First-principles data

DFT (r2SCAN) predicts that the TiSn9O20(10-1) surface [C2/m, no. 12] (top layer 5 O, then TiSn9O10, from the bulk band edges) has an electron affinity χ of 5.77 eV.

r²SCAN with HSE06 band edges predicts that P on Si's site in 2H-SiC [P63mc] (in the growth that favours it most) (remark: further charges may be stable) has a defect formation energy with E_F halfway between the VBM and CBM of 0.31 eV.

DFT (r2SCAN) predicts that the YScMg2Ag4(01-18) surface [R-3m, no. 166] (top layer YScMg2Ag4, then YScMg2Ag4) has a surface relaxation Δz of the outer Mg atoms (relative to the slab center, outward positive) of -0.07 Å, a surface relaxation Δz of the outer Y atoms (relative to the slab center, outward positive) of 0.12 Å and a surface relaxation Δz of the outer Sc atoms (relative to the slab center, outward positive) of -0.12 Å.

DFT (r2SCAN) gives V_Ge^{0} in beta-germanium nitride [P6_3/m, no. 176] (Ge-rich conditions) a total magnetic moment change ΔM of 0.0 μB.

r²SCAN+rVV10 predicts that the (100) surface of NbOI2 [C2] (ending in I over I and Nb2O2) has a surface relaxation Δz of the outer I atoms (relative to the slab center, outward positive) of 0.02 Å.

r²SCAN+rVV10 with HSE06 band edges predicts that H_i in NaP15 [P-1, no. 2] has an ε(-/+) − E_v of 1.47 eV and an E_c − ε(-/+) of 0.57 eV.

r²SCAN with HSE06 band edges predicts that Y2S3 [Pnma] has a p-type Fermi-level pinning energy relative to the valence band maximum of 0.18 eV and an E_C − E_F at the n-type dopability limit of -1.31 eV.

hybrid DFT (HSE06) predicts that the Al2CS(110) surface [I-42d, no. 122] (top layer Al, then CS, from the bulk band edges) has a valence band maximum below the vacuum level of 6.32 eV.

r²SCAN with HSE06 band edges predicts that Co_Hf in cubic hafnium pyrovanadate [Pa-3, no. 205] (remark: further charges may be stable) has an ε(2-/-) − E_v of 2.57 eV and an E_c − ε(2-/-) of 1.58 eV.

hybrid DFT (HSE06) predicts that the (11-1) surface of NaCrSi2O6 [C2/c] (ending in NaO over SiO, from the bulk band edges) has a valence band maximum below the vacuum level of 7.71 eV.

DFT (r2SCAN) predicts that the Bi2FeO6(101) surface [P4_2/mnm, no. 136] (top layer O, then BiO and BiO) has a work function of 5.66 eV.

DFT (r2SCAN) predicts that V_Ir^{0} in LaIr2Zn2 [P4/mmm, no. 123] (Ir-rich conditions) has an E_f of 1.42 eV.